First-principles data

| Formula | System | Theory | Remark | Overall reaction energy per atom removed [eV] |
|---|---|---|---|---|
| fluorinated monoclinic ZrO2(-111), with 18.0 F per nm² | reaction Zr* + 4 F* + 4 C2H6(g) → Zr vacancy + Zr(C2H5)4(g) + 4 HF(g) at a top Zr atom (originally bonded to 6 F; already out on the surface, 6.4 Å from its lattice site), in a rebuilt form of the surface, 1.33 nm² cell | RPBE//r2SCAN+rVV10 | r2SCAN+rVV10 missed its lab check on which materials etch; the surface has many rebuilt forms, and lower ones may exist; the surface is metastable, as it has a lower form | 11.25 |
| GaF₃ (011̄2) with one GaF₃ unit added | reaction Ga* + 3 F* + SiI4(g) → GaF2I(g) + SiFI3(g) at the added Ga atom (originally bonded to 6 F), 2.01 nm² cell | r2SCAN+rVV10 | this method missed its lab check on which materials etch | 1.78 |
| LiF(100) | reaction Li* + F* + Hdmae(g) → Li vacancy + Li(dmae)(g) + HF(g) (dmae = 2-dimethylaminoethoxide) at a top Li atom (originally bonded to 5 F), 1.18 nm² cell | rev-vdW-DF2//r2SCAN+rVV10 | r2SCAN+rVV10 missed its lab check on which materials etch | 4.16 |
| β-ZrF4(100) with one added ZrF4 unit | reaction Zr* + 4 F* + CH3COOH(g) → ZrF3(CH3COO)(g) + HF(g) at the added Zr atom (originally bonded to 6 F), 1.54 nm² cell | ωB97M-V//r2SCAN+rVV10 | r2SCAN+rVV10 missed its lab check on which materials etch | 2.14 |